* Hf5ZrAl2N2 [#8]: PBEsol mean interatomic distance between aluminum and its 8 nearest neighbouring atoms 2.861 Å